DFT results

DFT-LDA predicts that Pd4As (001) [P-421c, tetragonal] (11.3 Å film) has a density of states N(E) averaged over approximately E_F ± 0.2 eV of 0.644 states/eV per atom. r2SCAN meta-GGA gives PtNi3 (100) [I4/mmm, tetragonal] (9.0 Å film) a density of states N(E) averaged over approximately E_F ± 0.2 eV of 1.140 states/eV per atom, a spin polarisation in the vicinity of the Fermi level of -78.68 % and a maximum atom-resolved spin moment of 0.952 Bohr magnetons. DFT-LDA predicts that the (110) surface of WIr2Ga [P4/mmm] (6.0 Å film) has a density of states N(E) averaged over approximately E_F ± 0.2 eV of 0.836 states/eV per atom. SOGGA predicts that Ti4CrGa3 [I4/mmm, tetragonal] has a density of states N(E) averaged over approximately E_F ± 0.2 eV of 0.776 states/eV per atom.